Relaxed structures from a DFT study of the ligand transfer F* + Al(CH3)3 → CH3* + AlF(CH3)2, which hands CH3 to a top La atom (originally bonded to 9 F; already with 1 CH3 in place of as many F) on LaF3(0001)

They can include metastable forms and reference structures, such as a clean host or a free molecule. Learned potentials proposed many of the starting structures, and made any amorphous part.

A slab (AlC4F80H12La27), relaxed in r2SCAN+rVV10 with the first 24 atoms held:
124
Lattice="12.3864 0 0 6.1932 10.727 0 0 0 27.5" pbc="T T F"
F 9.851 0.834 6.003
F 6.738 0.966 6.004
F 1.99 1.778 6.003
F 3.66 4.408 6.004
F 12.938 4.535 6
F 8.18 5.353 6.004
F 9.845 7.982 6
F 6.738 8.114 6.003
F 14.376 8.937 6
F 10.323 3.577 6.57
F 16.513 7.152 6.57
F 10.322 10.725 6.57
F 0 0 7.025
F 6.193 3.575 7.03
F 12.386 7.151 7.018
La 8.314 2.275 7.205
La 4.007 2.389 7.205
La 12.455 2.486 7.204
La 14.505 5.848 7.205
La 10.198 5.968 7.205
La 6.259 6.062 7.205
La 8.312 9.424 7.204
La 16.392 9.543 7.204
La 12.455 9.638 7.205
F 8.256 0.001 8.025
F 2.067 3.575 8.025
F 8.254 7.15 8.023
F 2.282 0.909 8.43
F 5.839 1.134 8.406
F 10.456 1.531 8.41
F 8.491 4.482 8.411
F 12.031 4.716 8.413
F 4.26 5.108 8.398
F 14.664 8.063 8.4
F 5.843 8.293 8.411
F 10.458 8.672 8.404
F 8.077 2.178 9.603
F 12.66 2.342 9.614
F 4.057 2.652 9.601
F 14.275 5.749 9.602
F 6.464 5.895 9.599
F 10.22 6.218 9.607
F 8.093 9.307 9.618
F 12.653 9.491 9.615
F 16.413 9.796 9.599
F 4.114 0.004 10.339
F 4.133 7.154 10.328
F 10.334 3.569 10.374
La 6.175 1.148 10.823
La 10.306 1.221 10.844
La 4.11 4.808 10.813
La 8.308 4.771 10.838
La 6.186 8.295 10.834
La 14.498 8.345 10.826
La 10.285 8.381 10.836
La 2.093 1.196 10.879
La 12.386 4.717 10.851
F 6.194 3.572 11.022
F 12.385 7.157 11.001
F 6.197 10.711 10.977
F 2.088 3.573 11.27
F 8.259 7.146 11.268
F 14.444 10.724 11.269
F 4.177 2.051 12.046
F 5.919 6.069 12.038
F 14.679 6.143 12.047
F 16.586 9.234 12.045
F 12.162 2.442 12.085
F 8.478 2.568 12.053
F 10.387 5.659 12.061
F 12.05 9.67 12.074
F 8.49 9.75 12.097
F 10.258 0.881 13.23
F 4.121 4.478 13.228
F 14.219 8.556 13.222
F 6.418 1.313 13.29
F 12.696 4.843 13.255
F 8.045 4.965 13.258
F 10.203 8.045 13.257
F 6.507 8.406 13.274
F 1.889 1.39 13.374
F 16.493 7.153 13.642
F 10.358 3.56 13.681
F 4.111 0.008 13.816
La 4.187 2.317 14.423
La 8.372 2.434 14.448
La 6.081 6.039 14.443
La 16.482 9.426 14.445
La 12.312 2.458 14.546
La 10.309 5.841 14.464
La 14.551 6.002 14.46
La 8.364 9.502 14.529
La 12.306 9.613 14.467
F 6.218 3.608 14.818
F 12.392 7.157 14.765
F 6.22 10.707 14.796
F 14.448 10.713 14.886
F 2.108 3.579 14.958
F 8.241 7.119 14.981
F 10.28 1.717 15.631
F 4.146 5.353 15.65
F 14.92 8.041 15.646
F 8.811 4.425 15.676
F 11.888 4.55 15.666
F 5.575 8.025 15.657
F 10.391 8.857 15.674
F 2.668 0.942 15.865
C 5.779 1.004 16.266
H 6.826 1.221 16.534
H 5.545 0.095 16.85
H 5.224 1.758 16.849
H 6.972 9.106 16.952
H 11.861 1.613 17.149
H 13.003 2.981 17.246
H 8.682 8.869 17.4
C 7.804 9.511 17.541
Al 1.993 0.74 17.566
C 12.809 1.952 17.578
H 12.572 2.082 18.641
H 7.491 9.308 18.574
H 3.705 2.34 18.686
H 4.247 0.679 18.896
C 3.359 1.314 18.853
H 2.922 1.309 19.858

A slab (AlC4F80H12La27), relaxed in r2SCAN+rVV10 with the first 24 atoms held:
124
Lattice="12.3864 0 0 6.1932 10.727 0 0 0 27.5" pbc="T T F"
F 9.851 0.834 6.003
F 6.738 0.966 6.004
F 1.99 1.778 6.003
F 3.66 4.408 6.004
F 12.938 4.535 6
F 8.18 5.353 6.004
F 9.845 7.982 6
F 6.738 8.114 6.003
F 14.376 8.937 6
F 10.323 3.577 6.57
F 16.513 7.152 6.57
F 10.322 10.725 6.57
F 0 0 7.025
F 6.193 3.575 7.03
F 12.386 7.151 7.018
La 8.314 2.275 7.205
La 4.007 2.389 7.205
La 12.455 2.486 7.204
La 14.505 5.848 7.205
La 10.198 5.968 7.205
La 6.259 6.062 7.205
La 8.312 9.424 7.204
La 16.392 9.543 7.204
La 12.455 9.638 7.205
F 8.258 0 8.023
F 2.064 3.577 8.024
F 8.257 7.15 8.023
F 2.284 0.911 8.41
F 5.837 1.139 8.419
F 10.457 1.522 8.405
F 8.481 4.486 8.415
F 12.027 4.714 8.397
F 4.262 5.101 8.428
F 14.674 8.064 8.395
F 5.837 8.294 8.409
F 10.454 8.678 8.405
F 8.084 2.162 9.605
F 12.655 2.344 9.601
F 4.028 2.643 9.615
F 14.254 5.766 9.598
F 6.474 5.923 9.612
F 10.241 6.221 9.601
F 8.086 9.318 9.607
F 12.656 9.481 9.602
F 16.41 9.79 9.61
F 10.312 3.573 10.349
F 4.137 7.138 10.345
F 4.127 0.016 10.351
La 2.106 1.213 10.844
La 10.292 1.225 10.833
La 12.36 4.731 10.816
La 8.298 4.783 10.843
La 6.183 8.292 10.84
La 14.499 8.347 10.813
La 10.296 8.388 10.835
La 6.176 1.161 10.854
La 4.112 4.792 10.874
F 6.199 3.58 10.982
F 12.387 7.157 11.018
F 6.191 10.722 10.987
F 14.445 3.592 11.264
F 8.264 7.156 11.266
F 14.448 10.722 11.277
F 10.363 5.667 12.045
F 14.702 6.148 12.04
F 12.085 9.671 12.046
F 4.189 2.133 12.082
F 12.12 2.484 12.051
F 8.452 2.573 12.059
F 5.918 6.046 12.083
F 16.572 9.206 12.066
F 8.497 9.742 12.064
F 10.259 0.89 13.23
F 12.643 4.909 13.228
F 14.196 8.482 13.219
F 6.438 1.297 13.314
F 1.85 1.406 13.251
F 4.063 4.501 13.349
F 8.047 4.993 13.278
F 10.271 8.055 13.256
F 6.512 8.401 13.258
F 10.335 3.555 13.644
F 4.13 0.031 13.711
F 4.145 7.129 13.74
La 10.311 5.825 14.45
La 14.483 6.048 14.41
La 4.117 2.263 14.518
La 8.38 2.41 14.459
La 12.311 2.448 14.463
La 6.166 6.064 14.519
La 16.493 9.424 14.461
La 8.367 9.585 14.472
La 12.284 9.6 14.453
F 12.382 -0.001 14.773
F 6.186 3.609 14.814
F 12.355 7.146 14.846
F 14.444 3.615 14.917
F 14.463 10.718 14.886
F 8.286 7.156 14.967
F 11.878 4.481 15.647
F 14.899 8.056 15.628
F 2.499 0.899 15.667
F 10.356 1.752 15.65
F 8.837 4.396 15.66
F 5.676 8.133 15.669
F 10.32 8.961 15.677
F 4.052 5.456 15.807
C 5.753 0.83 16.278
H 6.235 1.773 16.588
H 6.374 0.074 16.793
H 4.816 0.791 16.853
H 7.064 4.914 16.998
H 6.757 6.642 17.296
H 2.922 3.229 17.436
C 6.423 5.624 17.531
Al 4.448 5.332 17.614
H 4.583 2.701 17.746
C 3.851 3.483 17.965
H 16.121 7.761 18.156
H 14.723 6.702 18.254
C 15.797 6.763 18.466
H 6.727 5.49 18.579
H 3.612 3.353 19.026
H 15.891 6.72 19.556

A slab (AlC4F80H12La27), relaxed in r2SCAN+rVV10 with the first 24 atoms held:
124
Lattice="12.3864 0 0 6.1932 10.727 0 0 0 27.5" pbc="T T F"
F 9.851 0.834 6.003
F 6.738 0.966 6.004
F 1.99 1.778 6.003
F 3.66 4.408 6.004
F 12.938 4.535 6
F 8.18 5.353 6.004
F 9.845 7.982 6
F 6.738 8.114 6.003
F 14.376 8.937 6
F 10.323 3.577 6.57
F 16.513 7.152 6.57
F 10.322 10.725 6.57
F 0 0 7.025
F 6.193 3.575 7.03
F 12.386 7.151 7.018
La 8.314 2.275 7.205
La 4.007 2.389 7.205
La 12.455 2.486 7.204
La 14.505 5.848 7.205
La 10.198 5.968 7.205
La 6.259 6.062 7.205
La 8.312 9.424 7.204
La 16.392 9.543 7.204
La 12.455 9.638 7.205
F 8.255 0.002 8.015
F 2.068 3.575 8.015
F 8.254 7.149 8.014
F 2.271 0.901 8.433
F 5.836 1.146 8.409
F 10.468 1.526 8.413
F 8.485 4.474 8.413
F 12.031 4.729 8.415
F 4.27 5.106 8.4
F 14.655 8.055 8.402
F 5.839 8.304 8.415
F 10.469 8.667 8.406
F 8.097 2.157 9.604
F 12.672 2.38 9.616
F 4.024 2.647 9.602
F 14.299 5.725 9.605
F 6.475 5.92 9.599
F 10.191 6.21 9.609
F 8.118 9.278 9.617
F 12.664 9.52 9.615
F 16.371 9.788 9.6
F 4.134 7.156 10.348
F 4.114 0.004 10.354
F 10.337 3.567 10.392
La 6.18 1.144 10.824
La 10.299 1.214 10.845
La 4.103 4.807 10.815
La 8.311 4.776 10.839
La 6.198 8.289 10.837
La 10.279 8.377 10.837
La 14.501 8.357 10.825
La 2.092 1.207 10.879
La 12.394 4.714 10.851
F 12.386 7.159 10.929
F 6.198 10.71 10.874
F 6.193 3.572 10.961
F 8.248 0.001 11.283
F 2.087 3.574 11.288
F 8.261 7.142 11.283
F 4.207 2.064 12.047
F 5.916 6.033 12.043
F 16.635 9.258 12.049
F 12.158 2.381 12.09
F 8.449 2.591 12.056
F 10.432 5.676 12.065
F 14.64 6.172 12.052
F 12.046 9.631 12.078
F 8.453 9.778 12.099
F 10.178 0.881 13.234
F 4.046 4.485 13.226
F 14.267 8.637 13.22
F 6.44 1.262 13.29
F 12.744 4.753 13.255
F 8.085 5.023 13.259
F 10.127 8.046 13.256
F 6.548 8.351 13.277
F 1.924 1.443 13.381
F 16.492 7.155 13.638
F 10.363 3.563 13.68
F 4.114 0.003 13.819
La 4.18 2.318 14.423
La 6.092 6.056 14.444
La 8.381 2.417 14.452
La 12.329 2.476 14.549
La 10.288 5.845 14.467
La 14.561 5.975 14.459
La 16.458 9.43 14.45
La 8.371 9.49 14.535
La 12.322 9.622 14.466
F 12.395 7.152 14.639
F 6.221 3.612 14.727
F 6.223 10.711 14.728
F 2.12 3.575 15.031
F 8.24 7.118 15.049
F 14.446 10.716 14.974
F 10.306 1.72 15.629
F 4.174 5.347 15.65
F 14.89 8.017 15.64
F 8.798 4.405 15.678
F 11.894 4.585 15.662
F 5.556 8.046 15.655
F 10.423 8.841 15.672
F 2.672 0.927 15.868
C 5.781 1.041 16.27
H 6.805 1.337 16.553
H 5.616 0.117 16.853
H 5.163 1.746 16.855
H 6.958 9.107 16.94
H 11.873 1.617 17.148
H 13.027 2.976 17.246
H 8.668 8.852 17.374
C 7.796 9.501 17.526
Al 1.996 0.727 17.569
C 12.821 1.95 17.581
H 12.58 2.085 18.643
H 7.49 9.289 18.559
H 3.719 2.299 18.722
H 4.242 0.629 18.909
C 3.36 1.274 18.868
H 2.915 1.258 19.87

A slab (AlC4F80H12La27), relaxed in r2SCAN+rVV10 with the first 24 atoms held:
124
Lattice="12.3864 0 0 6.1932 10.727 0 0 0 27.5" pbc="T T F"
F 9.851 0.834 6.003
F 6.738 0.966 6.004
F 1.99 1.778 6.003
F 3.66 4.408 6.004
F 12.938 4.535 6
F 8.18 5.353 6.004
F 9.845 7.982 6
F 6.738 8.114 6.003
F 14.376 8.937 6
F 10.323 3.577 6.57
F 16.513 7.152 6.57
F 10.322 10.725 6.57
F 0 0 7.025
F 6.193 3.575 7.03
F 12.386 7.151 7.018
La 8.314 2.275 7.205
La 4.007 2.389 7.205
La 12.455 2.486 7.204
La 14.505 5.848 7.205
La 10.198 5.968 7.205
La 6.259 6.062 7.205
La 8.312 9.424 7.204
La 16.392 9.543 7.204
La 12.455 9.638 7.205
F 8.258 0.001 8.031
F 2.065 3.576 8.031
F 8.257 7.151 8.028
F 2.294 0.913 8.408
F 5.838 1.133 8.419
F 10.446 1.526 8.404
F 8.489 4.489 8.403
F 12.031 4.709 8.406
F 4.252 5.103 8.428
F 14.681 8.065 8.398
F 5.839 8.287 8.4
F 10.445 8.68 8.402
F 8.063 2.192 9.605
F 12.649 2.315 9.599
F 4.051 2.648 9.615
F 14.245 5.778 9.608
F 6.47 5.902 9.601
F 10.248 6.224 9.602
F 8.071 9.336 9.605
F 12.649 9.454 9.599
F 16.443 9.791 9.608
F 4.128 0.016 10.34
F 10.317 3.571 10.337
F 4.127 7.135 10.336
La 2.106 1.202 10.845
La 10.296 1.225 10.831
La 12.36 4.737 10.836
La 8.301 4.769 10.822
La 6.17 8.305 10.821
La 14.489 8.327 10.828
La 10.296 8.389 10.832
La 6.169 1.17 10.855
La 4.095 4.792 10.875
F 6.192 3.589 11.041
F 6.19 10.723 11.035
F 12.376 7.154 11.052
F 14.439 3.581 11.254
F 8.254 7.152 11.253
F 14.446 10.717 11.255
F 12.121 2.53 12.044
F 10.337 5.651 12.045
F 12.088 9.698 12.04
F 4.145 2.121 12.084
F 8.472 2.534 12.059
F 5.906 6.097 12.052
F 14.707 6.106 12.072
F 16.533 9.19 12.063
F 8.526 9.722 12.061
F 10.392 0.881 13.221
F 8.004 4.933 13.239
F 10.319 8.049 13.249
F 14.142 8.414 13.224
F 6.466 8.47 13.241
F 1.796 1.332 13.254
F 6.394 1.374 13.311
F 12.613 4.95 13.271
F 4.162 4.499 13.356
F 10.298 3.55 13.647
F 4.141 0.033 13.722
F 4.116 7.127 13.749
La 12.276 2.42 14.449
La 10.308 5.82 14.449
La 6.149 6.051 14.429
La 12.287 9.576 14.444
La 4.145 2.264 14.531
La 8.343 2.434 14.472
La 14.476 6.059 14.502
La 16.541 9.43 14.458
La 8.369 9.597 14.471
F 14.473 10.725 14.75
F 6.188 3.619 14.921
F 14.45 3.603 14.858
F 8.271 7.149 14.885
F 12.342 7.139 14.915
F 6.204 10.717 14.899
F 10.303 1.736 15.645
F 14.945 8.155 15.634
F 2.541 0.895 15.672
F 11.774 4.393 15.658
F 8.751 4.468 15.658
F 5.716 8.047 15.657
F 10.302 8.951 15.672
F 4.173 5.44 15.824
C 5.843 0.789 16.29
H 6.45 1.654 16.606
H 12.555 10.678 16.793
H 4.927 0.874 16.893
H 13.377 5.164 16.973
H 3.196 2.687 17.257
H 13.872 6.846 17.293
C 14.104 5.796 17.495
H 4.914 3.015 17.596
Al 3.638 5.263 17.591
C 3.888 3.322 17.825
H 4.741 7.506 18.239
H 5.899 6.197 18.424
H 13.826 5.659 18.55
C 4.844 6.465 18.56
H 3.736 3.017 18.866
H 4.667 6.446 19.64
